Calculated properties

With DFT-PBEsol, we obtain for MgS (P63mc) a lowest zone-centre optic mode frequency (negative when imaginary) of 42.88 cm-1, a mean clamped-ion dielectric constant of 4.118, an isotropically averaged refractive index n(λ → ∞) of 2.029 and a Δn (ne − no) of 0.009. As measured, MgS (B1, Fm-3m) has a refractive index of 2.271 (at 589 nm). As measured, MgS (rock-salt, Fm-3m) has an electronic permittivity of 5.11.

Calculations on intermetallic Ti8MgPdZn2 (I4/mmm, no. 139) with DFT-PBEsol yield a lowest zone-centre optic mode frequency (negative when imaginary) of 50.03 cm-1.

Calculations on LuFeSi (lutetium iron silicide) (Pnma, no. 62) with DFT-PBEsol yield a lowest zone-centre optic mode frequency (negative when imaginary) of 96.10 cm-1.

With rVV10, we obtain for C4H4N8O2 (P21/c, no. 14) (at 6 GPa) a lowest zone-centre optic mode frequency (negative when imaginary) of 76.99 cm-1.

With PET-OMat-S (machine-learned potential), we obtain for Ge4SnS2Se3 (R-3m, no. 166) a lowest zone-centre optic mode frequency (negative when imaginary) of -108.3 cm-1.

With MACE-MPA-0 (machine-learned potential), we obtain for intermetallic Co2Cu5Al (R-3m, no. 166) a lowest zone-centre optic mode frequency (negative when imaginary) of 47.71 cm-1.

With DFT-HSE06, we obtain for BaAg2GaSe4 (barium silver gallium selenide) (I-42m, no. 121) a lowest zone-centre optic mode frequency (negative when imaginary) of 20.43 cm-1.

Calculations on Hf3PtS7Se (P3m1, no. 156) with rev-vdW-DF2 yield a lowest zone-centre optic mode frequency (negative when imaginary) of 18.35 cm-1.

Calculations on Cd4SSe2Te (R3m, no. 160) with PET-MAD-S 1.6 (machine-learned potential) yield a lowest zone-centre optic mode frequency (negative when imaginary) of 28.47 cm-1.

Calculations on CuAlBr4 (I-4) with AM05 yield a lowest zone-centre optic mode frequency (negative when imaginary) of 41.72 cm-1.

With PET-OMat-S (machine-learned potential), we obtain for Co4Ag3In3Sn2 (R3m) (remark: not the ground state) a lowest zone-centre optic mode frequency (negative when imaginary) of 38.84 cm-1.

Calculations on intermetallic Ni2Ti3Cu3Al2 (Pm, no. 6) with EAM (force field) yield a lowest zone-centre optic mode frequency (negative when imaginary) of 89.54 cm-1.

With DFT-PBEsol, we obtain for Si4Ge3Sn (Pmm2, no. 25) (+1.5% biaxial strain in the (010) plane) a lowest zone-centre optic mode frequency (negative when imaginary) of 68.96 cm-1.

Calculations on FeNi2Co9N3 (iron nickel cobalt nitride) (P-3m1, no. 164) with SevenNet-l3i5 (machine-learned potential) yield a lowest zone-centre optic mode frequency (negative when imaginary) of -112.3 cm-1.

Calculations on intermetallic LuZr4In (Cmmm, no. 65) with DFT-PBEsol yield a lowest zone-centre optic mode frequency (negative when imaginary) of 84.49 cm-1.

With rVV10, we obtain for C11H24Cl6Al2Te2 (P-1) a lowest zone-centre optic mode frequency (negative when imaginary) of 22.98 cm-1.